## BaCuSO (space group Pmmm), +1.5% uniaxial strain along [001]
HSE06 results
calculated band gap: 0.00 eV

## α-N (space group #205), at a pressure of 2 GPa
HSE06+D3 results
volume: 16.9 Å³ per atom